Calculated properties

When the gas-phase reaction SiF2(CH3)2 → SiF2CH3 + CH3 is calculated with CCSD(T)//PBE0-D3(BJ), the enthalpy of reaction at 298 K is 408.9 kJ/mol.

We ran RPBE-D3//r²SCAN+rVV10 on AlMe3 adsorbed on β-Si3N4(10-10) with 4.5 NH2 and 4.5 NH per nm² (coverage 0.76 per nm², intact) (remark: not checked against measurements) and found that its adsorption energy with respect to half a free trimethylaluminium dimer is -1.06 eV.

When the gas-phase reaction Si(OMe)3(O2CH) → SiH(OMe)3 + CO2 is calculated with CCSD(T)//PBE0-D3(BJ) (remark: not checked against measurements), the one-step enthalpic barrier at 298 K is 236.1 kJ/mol.

When the surface dissociation step AlI$_3$* + * → AlI$_2$* + I* on Al/Ir-terminated IrAl(110) is calculated with r²SCAN+rVV10//rev-vdW-DF2 (remark: the same calculation in rev-vdW-DF2 missed its lab check; it probably has a faster way to split), the E$_a$ from the adsorbed reactant is 0.01 eV and the apparent activation barrier, referenced to the gas-phase reactant is -3.59 eV.

When initially bare Si(100), with buckled dimers (p(2×2)), after adsorbing 13.5 Cl per nm² (1.18 nm² cell) is calculated with r²SCAN+rVV10 (remark: a rebuilt layer, which a real surface needn't reach; from a provisional projection), the average Cl–Si ICOHP of added Cl bonded to 1 Si is -7.16 eV and the mean Cl-Si bond order (ICOBI) for added Cl bonded to 1 Si is 0.89.

We ran rev-vdW-DF2 on the surface reaction Ta(CH3)3Cl2(ads) + AlCl2(ads) → Ta(CH3)3Cl(ads) + AlCl3(ads) on Al-terminated Al3Ta(110) (remark: this method puts whole depositions too far uphill; an adsorbed state has a lower form, perhaps behind a barrier) and found that its energy change of the surface reaction, each species adsorbed on its own is -2.29 eV.

We ran DD-PBE0 on HSE06 geometries on the point defect Fe$_\text{i}$ in monoclinic hafnium dioxide in P2$_1$/c (charge +2, spin 2, about Ci symmetry, nucleus: Hf with 7 O at 2.03 to 2.24 Å, 3.79 Å from the atom with the most spin, mean of 2 alike) and found that its Voronoi atomic spin population ρ is 0.004 electrons.

When the aqueous equilibrium [Ni(H2O)6]²⁺ + HO2⁻ ⇌ [Ni(HO2)(H2O)5]⁺ + H2O (ligand, in any protonation state: peroxide) is calculated with PBE0-D3(BJ)/SMD//B3LYP-D4 with no outer waters (remark: the same calculation in ωB97M-V/SMD missed its lab check; the method's mean absolute error on like measurements is 8.8 log units), the log₁₀ K$_{bind}$ (25 °C) is 11.5.

We ran HSE06 on Cl on O's site next to Li on Ga's site in beta-Ga2O3 in C2/m (in its lowest form at each charge) (remark: not checked against measurements) and found that its P$_{min}$ (q = -1, E$_F$ at VBM), lowest principal value of the elastic dipole tensor P$_{ij}$ (P > 0 for expansion) is 7.2 eV, its intermediate principal value of the force dipole tensor (elastic dipole, positive for dilation of the crystal) in the -1 charge state, E$_F$ at the valence band top is 9.8 eV and its P$_{max}$(q = -1, E$_F$ = E$_{VBM}$), largest eigenvalue of the elastic dipole tensor (positive = expansion) is 10.8 eV.

We ran PBEsol on gamma-TiAl in P4/mmm (r2SCAN structure) and found that its ρ₀λ product along a (constant mean free path approximation) is 8.17 ×10⁻¹⁶ Ω m², its (ρ₀λ)_c, constant mean free path is 10.3 ×10⁻¹⁶ Ω m² and its resistivity scaling figure of merit ρλ (constant-λ approximation, from orientation-averaged σ) is 8.76 ×10⁻¹⁶ Ω m².

We ran one-shot HSE06 on r²SCAN+rVV10 orbitals and geometries on a free-standing (100) slab of nonpolar orthorhombic (Pbcn) ZrO$_2$ with 6 cation layers (indexed on a 5.0 × 5.6 × 5.2 Å cell, at +3% biaxial strain, bare) (remark: not checked against measurements; the Pbcn crystal isn't quite a minimum; the k-mesh can miss a band edge) and found that its IP (average of both sides) is 8.43 eV, its depth of the conduction band minimum below the vacuum level, averaged over both faces is 2.65 eV and its calculated band gap (counting any surface states) is 5.77 eV.

We ran LAK ΔSCF on r²SCAN geometries on InGaZnO$_4$ in the amorphous phase (defect-free, quenched sample 7) (remark: such values missed their lab check; a learned potential made the glass) and found that its Δ[E$_B$(O 1s) − E$_B$(In 3d)] (mean binding energies, relative to crystalline In$_2$O$_3$) is 0.19 eV, its change in the average O 1s − Ga 2p binding energy difference relative to crystalline β-Ga$_2$O$_3$ is -0.14 eV and its Δ[E$_B$(O 1s) − E$_B$(Zn 2p)] (mean binding energies, relative to crystalline ZnO) is -0.25 eV.

When the gas-phase dissociative ionization e⁻ + AlCl2(SH) → AlCl(SH)⁺ + Cl + 2 e⁻ is calculated with r²SCAN-D4//ωB97X-D3(BJ) (remark: not checked against measurements), the minimum energy thermochemically required for the reaction at 0 K is 12.50 eV.

When a Zn atom (bonded to 4 O; 3.93 Å from the defect) at interstitial H (charge -1; as a hydroxyl; nearest metals Ga at 2.3 Å, Zn at 2.4 Å, Zn at 2.5 Å, Zn at 2.5 Å and In at 3.1 Å) in amorphous mixed oxide of indium, gallium and zinc in the atomic proportions 1:1:2 is calculated with r2SCAN (remark: not checked against measurements; a learned potential made the glass; it may ionize in a larger cell; metals trap two of the electrons, and in HSE06 such forms are almost never as stable as charge +1; without the cell's charged background, about 0.2 eV higher per unit of positive charge; with the core hole its sign may differ), the Zn 1s binding energy shift in the initial-state approximation, relative to the Zn mean in the pristine film is -0.09 eV and the ΔE$_B$(Zn 1s, initial state) with respect to the same site in the defect-free cell is -0.01 eV.

When the polar Pca2₁ phase of HfO$_2$ with 9.38 cat.% Zn and compensating vacancies on 4.69% of O sites (stress-free, one quasi-random Hf29Zn3O61 cell, single domain, axis 1 the long one and 3 along the polarization as counted from fluorite) is calculated with r2SCAN (remark: not checked against measurements), the elastic stiffness C$_{44}$ is 70 GPa, the elastic stiffness C$_{55}$ is 69 GPa and the elastic stiffness C$_{66}$ is 95 GPa.

When an isolated pair of neutral Ir and Au atoms (lowest electronic state found, relative to the separate atoms) is calculated with scalar-relativistic r²SCAN (remark: not checked against measurements; lacks spin-orbit coupling, which matters here), the interatomic potential energy U(r) at r = 2 Å is 0.314 eV, the interatomic potential energy U(r) at r = 2.2 Å is -1.900 eV and the interatomic potential energy U(r) at r = 2.4 Å is -2.473 eV.